Task: estimate the PBE result for rhombohedral InGa<sub>4</sub>Sb<sub>5</sub> in R3m.
Answer: a 4.458 angstrom, lattice constant c 54.56 angstrom, mass per unit volume 5.319 g/cm^3, average distance from each atom to its closest neighbor 2.705 angstrom and min. internuclear distance 2.685 angstrom

Q: What does r2SCAN give for C in Fd-3m?
A: The a is 3.560 angstrom.
Measurements on it find a = 3.56 Å (diamond, 298 K).

Q: What does PBEsol give for tetragonal InGa<sub>2</sub>P<sub>3</sub> in I-4m2?
A: The a is 3.938 angstrom, the lattice constant c is 16.83 angstrom, the mass per unit volume is 4.417 g/cm^3, the average distance from each atom to its closest neighbor is 2.394 angstrom and the min. internuclear distance is 2.368 angstrom.

Task: estimate the PBE result for a substitutional In impurity at the Pb site (site 2 of 4) in monoclinic Pb<sub>6</sub>SSe<sub>5</sub> in P2/m (16.7% In).
Answer: a 7.540 angstrom, b-axis length 4.324 angstrom, lattice constant c 10.64 angstrom, avg. dopant–NN distance (6 neighbors) 3.015 angstrom and change in cell volume per atom -2.242 %

Q: What does PBE give for a substitutional Ge impurity at the P site in tetragonal sodium tetraselenophosphate in P-42<sub>1</sub>c (1 in 4)?
A: The a is 7.377 angstrom, the lattice constant c is 7.429 angstrom, the avg. dopant–NN distance (4 neighbors) is 2.387 angstrom and the change in cell volume per atom is 0.030 %.

Task: estimate the PBE result for cubic K<sub>2</sub>NbBiO<sub>6</sub> in Fm-3m.
Answer: a 8.249 angstrom

Q: What does PBE+D3(BJ) give for a substitutional Ta impurity at the Nb site (site 1 of 2) in trigonal Nb<sub>2</sub>WMoS<sub>8</sub> in P3m1 (12.5% Ta)?
A: The a is 3.224 angstrom, the lattice constant c is 23.96 angstrom, the avg. dopant–NN distance (6 neighbors) is 2.447 angstrom and the change in cell volume per atom is 0.029 %.

Q: What does PBEsol give for a substitutional Al impurity at the Si site (site 1 of 2) in monoclinic Sn<sub>2</sub>Si<sub>3</sub>Ge<sub>5</sub> in C2 (1 in 9)?
A: The a is 12.93 angstrom, the b-axis length is 5.748 angstrom, the lattice constant c is 9.141 angstrom, the avg. dopant–NN distance (4 neighbors) is 2.467 angstrom and the change in cell volume per atom is 0.795 %.

Task: estimate the PBEsol result for a substitutional Ag impurity at the Ca site in tetragonal calcium indate in I4<sub>1</sub>/amd (1 in 4).
Answer: a 6.556 angstrom, lattice constant c 9.244 angstrom, avg. dopant–NN distance (4 neighbors) 2.211 angstrom and change in cell volume per atom -0.529 %

Q: What does PBE+D3(BJ) give for monoclinic PtPdS<sub>4</sub> in P2/m?
A: The a is 4.553 angstrom, the b-axis length is 3.574 angstrom, the lattice constant c is 6.204 angstrom, the mass per unit volume is 7.069 g/cm^3, the average distance from each atom to its closest neighbor is 2.387 angstrom and the β (conventional cell) is 90.16 deg.

Task: estimate the LDA result for trigonal BiSbTe<sub>2</sub> in P3m1.
Answer: a 4.338 angstrom and lattice constant c 23.33 angstrom

Task: estimate the PBEsol result for rhombohedral Li<sub>2</sub>TaNbO<sub>6</sub> in R3.
Answer: a 5.134 angstrom, lattice constant c 13.79 angstrom, mass per unit volume 6.073 g/cm^3, average distance from each atom to its closest neighbor 1.931 angstrom and mean separation ⟨d⟩ between lithium and its 6 closest neighbors 2.150 angstrom